SiH2I2 adsorbed on Si-terminated TaSi2(10-12) precovered with 15.7 F per nm², 1.53 nm² cell
functional: optB88-vdW//rev-vdW-DF2
remark: the same calculation in rev-vdW-DF2 missed its lab check on clean surfaces; the surface itself rearranges; it may split as it lands; an adsorbed state may be short-lived; the layer has a lower arrangement that the search missed; the search may have missed a lower arrangement of the layer; may include a further rebuilding of the surface; it binds differently on the clean surface
change in adsorption energy relative to the clean surface (positive = weaker binding): 0.44 eV

bare tetragonal W2N(001), of the β-Mo2N type, recoil ejection of N from the surface, PKA: outermost N with 5 N–W bonds to the surface, direction: outward normal, cell: 1.46 nm², temperature: 0 K
functional: PBEsol on r2SCAN geometries
remark: not checked against measurements
energy to remove a neutral N atom to infinity without relaxation: 9.08 eV

Si-I, sulfur on a lattice site, charge +1, spin 1/2, about Td symmetry, nucleus: Si with 4 Si at 2.36 Å, 6.59 Å from the atom with the most spin, mean of 12 alike
functional: r2SCAN on HSE06 geometries
remark: the isotropic part lacks core polarization
²⁹Si isotropic hyperfine coupling constant: -3.19 MHz
silicon-29 dipolar hyperfine coupling constant (A∥ − A_iso)/2: 0.01 MHz

interstitial C at the Si-terminated CoSi2(111)/N-terminated WC-type TaN(0001) coincidence interface, one solute per 0.86 nm² of interface, lattice-matched at 7:12 surface cells with a 10.9° twist, mismatch strain of -2.2% and -2.2% taken up by TaN
functional: RPBE
remark: the same calculation in r2SCAN missed its lab check; an idealized interface, with no sites tried inside the TaN; it's nearly two separate defects in one place; a lower structure may exist; the clean interface may be only metastable; a lower, rearranged form isn't counted; the conductor would break within itself first; the fracture surfaces are metastable
Rice-Wang strengthening energy per solute atom (positive = strengthening, negative = embrittling), solute remaining on the CoSi2 surface: 1.36 eV

parallel bilayer of H-WTe2 on ZrS2 midway between AbC AbA and AbC BcB stacking, bottom-up stacking notation, uppercase anions, strained into a commensurate 1×1 cell
functional: optB86b-vdW
remark: not checked against measurements; rough, as the gap is nearly or fully closed
electrostatic potential offset between vacuum plateaus (top minus bottom): 620.7 mV

beta-Ga2O3 in C2/m, monoclinic, complex of carbon substituting for oxygen and zinc substituting for gallium, charge 0, spin 1/2, on the Ga site with 4 O at a mean 1.84 Å and the O site with 3 Ga at a mean 1.87 Å, about C1 symmetry, nucleus: O with 1 C at 1.46 Å and 2 Ga at 2.00 Å, 1.46 Å from the atom with the most spin
functional: DFT-HSE06
spin-up minus spin-down p occupation in the atom's PAW sphere: 0.038 electrons

HfZrO4 in Pc, La on Hf's site, net spin 1 μB at charge 0 and 0 μB at charge -1
functional: DD-r2SCAN + one-dimensional multiphonon theory with HSE06 coupling
remark: the same atoms are lower as another defect; the host also self-traps holes; from an extrapolated curve; near or past the s-wave limit, so it only shows fast capture; such values missed their lab check badly, and real capture can be far faster
hole capture cross-section σp at room temperature via direct multiphonon emission, defect charge q = -1 before capture: 4.8e-13 cm²

dissociation of Mo(acac)3* into Mo(acac)2* and acac* on Mo(110) with 9.1 preadsorbed O atoms per nm², 1.75 nm² cell, acac: acetylacetonate
functional: harmonic transition-state theory on rev-vdW-DF2
remark: this method missed its lab check on clean surfaces' barriers; a lower path may have been missed; may be too fast, as any rise to the separated fragments isn't counted
log10 of the rate constant of the forward reaction in s⁻¹ at 200 °C: 10.7
log10 of the rate constant of the forward reaction in s⁻¹ at 300 °C: 11.1
log10 of the rate constant of the forward reaction in s⁻¹ at 400 °C: 11.4
decadic logarithm of the reactive sticking coefficient at 300 °C in the absence of blocking by the layer: 0.0

Rh in Fm-3m, cubic, relaxed [111] tensile loading at a fixed hydrostatic pressure of 4 GPa, with the pressurized crystal as the stress and strain reference
functional: RPBE
remark: past the first instability in r2SCAN
true stress at 25% tensile strain: 37.4 GPa
true stress at 27.5% tensile strain: 36.4 GPa

B at the Σ17 (530)/[001] STGB of body-centered cubic W, most favorable segregation site, 1 solute per 0.88 nm²
functional: DFT-r2SCAN
nearest W neighbor distance of the B solute: 2.21 Å
Bader charge of the B solute: -1.12 e
volume of the Voronoi polyhedron around the B solute: 11.3 Å3

hydroxylated monoclinic HfO2(-111), with 2.3 terminal OH, 2.3 bridging OH and 2.3 H2O per nm², one impact of a neutral 25 eV Ar atom, incident along the normal, aimed at a point 0.1 Å from the highest Hf atom, on a line that passes 1.78 Å from O 1.0 Å below the top and 0.10 Å from Hf 2.1 Å below the top, slab at 0 K
functional: r2SCAN molecular dynamics
remark: the total energy wasn't well conserved; one trajectory, not a mean
maximum O recoil energy in the slab: 2.13 eV
maximum Hf recoil energy in the slab: 10.88 eV
maximum H recoil energy in the slab: 0.26 eV

amorphous indium-gallium oxide (2:1 In:Ga), In atom (with a share of the trapped electrons; neighbours O at 2.10, 2.21, 2.24, 2.29 and 2.37 Å; nearest metal Ga at 3.10 Å; 2.06 Å from the defect) at an O vacancy (charge 0; the missing O was bonded to 2 In and 1 Ga; nearest metals In at 1.9 Å, In at 2.1 Å, Ga at 2.2 Å, In at 3.6 Å and In at 3.6 Å)
functional: HSE06 ΔSCF on r2SCAN geometries
remark: not checked against measurements; a learned potential made the glass; it may ionize in a larger cell
In 3d binding energy relative to the average for indium in the defect-free film: -0.28 eV